Computed values

Formula	Space group	Theory	Calculated energy band gap [eV]
calcium ferrite-type MgAl2O4	Pnma, orthorhombic	DD-r²SCANH	9.18